Simulation summary

At the ωB97M-V//r²SCAN+rVV10 level, SF6 adsorbed on a bare In0.5Ga0.5As(110) slab (coverage 0.69 per nm², intact) (remark: the same calculation in r2SCAN+rVV10 missed its lab check; the alloy is an ordered stand-in; at best metastable, as a reacted form is lower in r2SCAN+rVV10) shows an E_ads (negative for stable adsorption) of -0.31 eV. At the ωB97M-V//r²SCAN+rVV10 level, SiH(NMe2)3 adsorbed on hydroxylated rutile SnO2(110), with 4.7 terminal OH and 4.7 bridging OH per nm² (coverage 0.78 per nm², intact) (remark: not checked against measurements; depends on the slab's thickness; at best metastable, as a reacted form is lower in r2SCAN+rVV10) shows an E_ads (negative for stable adsorption) of -0.80 eV. At the rev-vdW-DF2//r²SCAN+rVV10 level, MgCp2 adsorbed on Si(111), with one Cl on each top Si atom (coverage 0.87 per nm², intact) (remark: not checked against measurements) shows an E_ads (negative for stable adsorption) of -0.37 eV. At the RPBE-D3//r²SCAN+rVV10 level, pyridine adsorbed on AlN(10-10), with one F on each top Al and one H on each top N (coverage 1.08 per nm², intact) (remark: not checked against measurements) shows an E_ads (negative for stable adsorption) of -0.64 eV. At the r²SCAN+rVV10//rev-vdW-DF2 level, Ru(acac)2(CO)2 adsorbed on Ru(10-15) precovered with 5.9 NH per nm² (1.69 nm² cell, acac: acetylacetonate) (remark: the same calculation in rev-vdW-DF2 missed its lab check on clean surfaces; the search may have missed a lower arrangement of the layer) shows an adsorption energy (negative values indicate binding) of -2.81 eV. According to r²SCAN+rVV10//rev-vdW-DF2, MoOF4 adsorbed on Mo(110) precovered with 14.3 Al per nm² (1.12 nm² cell) (remark: the same calculation in rev-vdW-DF2 missed its lab check on clean surfaces; an adsorbed state may be short-lived; it may split as it lands) has an adsorption energy (negative values indicate binding) of -4.27 eV and a change in adsorbate binding energy from the clean surface (positive = weakened, negative = strengthened) of -0.08 eV. At the rev-vdW-DF2//r²SCAN+rVV10 level, ZrCp(NMe2)3 adsorbed on Ge(100)-(2×1), with one OH and one H on each dimer, and every OH on the same side of the row (coverage 0.78 per nm², intact) (remark: not checked against measurements; at best metastable, as a reacted form is lower in r2SCAN+rVV10) shows an E_ads (negative for stable adsorption) of -0.97 eV. According to rev-vdW-DF2, adsorbed atomic I on Si-terminated Mo3Si(110) precovered with N(CH3)2 at 3.7 × 10¹⁴ cm⁻² (1.35 nm² cell) (remark: this method missed its lab check on clean surfaces; the search may have missed a lower arrangement of the layer) has an adsorption energy (negative values indicate binding) of -2.51 eV and a change in adsorbate binding energy from the clean surface (positive = weakened, negative = strengthened) of 0.05 eV. According to RPBE//rev-vdW-DF2, (CH3)2NNH2 adsorbed on CH2CHCH2-precovered Rh(111) with 3.0 CH2CHCH2 per nm² (1.01 nm² cell) (remark: the same calculation in rev-vdW-DF2 missed its lab check on clean surfaces) has an adsorption energy (negative values indicate binding) of 0.92 eV and a change in adsorbate binding energy from the clean surface (positive = weakened, negative = strengthened) of 1.28 eV. At the r²SCAN+rVV10 level, the TDMASn precursor on a clean Cu(100) surface (coverage 0.99 per nm², intact) (remark: this method missed its lab check; partly dissociated, with a bond stretched by over 18%; at best metastable, as a reacted form is lower in r2SCAN+rVV10) shows an E_ads (negative for stable adsorption) of -2.88 eV. According to rev-vdW-DF2, SiHCl3 adsorbed on Si-terminated PtSi(011) (axes b < a < c) precovered with 15.8 Si per nm² (1.58 nm² cell) (remark: this method missed its lab check on clean surfaces; the search may have missed a lower arrangement of the layer) has an adsorption energy (negative values indicate binding) of -0.44 eV and a change in adsorbate binding energy from the clean surface (positive = weakened, negative = strengthened) of -0.06 eV. At the ωB97M-V//r²SCAN+rVV10 level, acetic acid adsorbed on GaN(10-10), with one NH2 on each top Ga and one H on each top N (coverage 1.01 per nm², intact) (remark: not checked against measurements; at best metastable, as a reacted form is lower in r2SCAN+rVV10) shows an E_ads (negative for stable adsorption) of -0.71 eV. At the r²SCAN+rVV10//rev-vdW-DF2 level, SiH2I2 adsorbed on (111)-oriented, Ni/Si-terminated NiSi after prior adsorption of 5.2 I atoms per nm² (1.16 nm² cell) (remark: the same calculation in rev-vdW-DF2 missed its lab check on clean surfaces; it may split as it lands) shows an adsorption energy (negative values indicate binding) of -0.46 eV. According to rev-vdW-DF2, atomic Br adsorbed on Al/Sc-terminated Al3Sc(111) precovered with 8.6 Br per nm² (1.16 nm² cell) (remark: this method missed its lab check on clean surfaces) has an adsorption energy (negative values indicate binding) of -2.19 eV and a change in adsorbate binding energy from the clean surface (positive = weakened, negative = strengthened) of 1.37 eV. According to r²SCAN+rVV10//rev-vdW-DF2, AlCl3 adsorbed on Al/Ir-terminated IrAl(110) precovered with 2.9 PF3 per nm² (1.02 nm² cell) (remark: the same calculation in rev-vdW-DF2 missed its lab check on clean surfaces) has an adsorption energy (negative values indicate binding) of -2.40 eV and a change in adsorbate binding energy from the clean surface (positive = weakened, negative = strengthened) of -0.11 eV. At the optB88-vdW//rev-vdW-DF2 level, CH3 adsorbed on Ir(211) precovered with 1.6 hfac per nm² (1.82 nm² cell, hfac: hexafluoroacetylacetonate) (remark: the same calculation in rev-vdW-DF2 missed its lab check on clean surfaces) shows an adsorption energy (negative values indicate binding) of -2.66 eV.